DFT results

formula, space group, case, functional, remark, result
wurtzite AlN, P63mc, Na(Al) defect, hybrid DFT (HSE06), a further charge may be stable, highest stable charge 1 e; lowest stable charge -2 e
rhombohedral BaTiO3, R3m, Y(Ti) defect, DD-RSH-CAM, this method missed its lab check, highest stable charge 1 e; lowest stable charge -1 e
cubic Dy2O3, "Ia-3, No. 206", "substitutional Pd on the Dy site, substitutional site 8a, coordination number 6 with O ligands, mean bond length at the site 2.28 Å", DD-RSH-CAM, the carriers may be the host's own; a charge may not be stable; a further charge may be stable, highest stable charge 3 e
zinc-blende ZnS, F-43m, Li(Zn) defect, r2SCAN with HSE06 band edges, a further charge may be stable; this method missed its lab check, highest stable charge 0.00 e; lowest stable charge -1 e
Si2CN4, Aea2, Ta on C's site, hybrid DFT (HSE06), a further charge may be stable; this method missed its lab check, highest stable charge 2 e
ordered ZnSe0.25S0.75, P-43m, "F(S) defect, alloy with ordered site occupancies", DD-RSH-CAM, this method missed its lab check, highest stable charge 1 e; lowest stable charge -1 e
CuAu-ordered Ga0.5Al0.5As, P-4m2, "Rh(Al) defect, alloy with ordered site occupancies", hybrid DFT (HSE06), a charge may not be stable, highest stable charge 2 e; lowest stable charge -2 e
rutile MgF2, P42/mnm, interstitial Ru, DD-RSH-CAM, a lower state may be missing; a further charge may be stable; the carriers may be the host's own; a charge may not be stable; this method missed its lab check, highest stable charge 5 e
ordered In0.25Al0.75As, P-43m, "Ta(Al) defect, alloy with ordered site occupancies", DD-RSH-CAM, -, highest stable charge 2 e
ferroelectric LiTaO3, R3c, Pd(i) defect, r2SCAN with HSE06 band edges, a further charge may be stable; a lower state may be missing; the guest may have taken a host atom's site, highest stable charge 4 e; lowest stable charge 0.00 e
Aurivillius-phase SrBi2Ta2O9, Cmc21, Hf(Sr) defect, hybrid DFT (HSE06), a further charge may be stable, highest stable charge 2 e; lowest stable charge 0.00 e
rhombohedral Bi2Se3, R-3m, Fe(Bi) defect, r2SCAN+rVV10 with HSE06 band edges, a further charge may be stable; this method missed its lab check, highest stable charge 0.00 e; lowest stable charge -1 e